formula; space group; case; method; remark; substitution energy [eV]
NbWSe4; P-6m2; V substituting for W, 1 in 4; rVV10; -; -0.34
V6FeNi; Pm-3; Mn substituting for Fe, 1 in 4; SevenNet-0 (machine-learned potential); -; 0.03
cubic PdTe2 (palladium ditelluride); Pa-3, no. 205; As-for-Te substitution, 1 of 16 replaced; rev-vdW-DF2; doubtful; 0.28
CaCu5-type YNi5; -; Sr-for-Y substitution, 1 of 6 replaced; DFT-r2SCAN; doubtful: it includes the strain energy of another functional's geometry; 2.00
orthorhombic Y2Se2HI; Pmm2, no. 25; S-for-Se substitution (10-fold site), 1 of 8 replaced; DFT (LDA); doubtful: it includes the strain energy of another functional's geometry; -0.45
trigonal Hf2ZrS3Se3; P3m1, no. 156; Sb-for-S substitution (site 3 of 3), 1 of 12 replaced; SevenNet-0+D3(BJ) (machine-learned potential); -; 2.84
wurtzite indium(III) nitride; -; Mg-for-In substitution, 1 of 18 replaced; DFT-PBE; -; -0.22
monoclinic IrPt3Si4; Pm, no. 6; Sb-for-Si substitution (site 4 of 4), 1 of 16 replaced; DFT-PBEsol; doubtful: it includes the strain energy of another functional's geometry; 1.87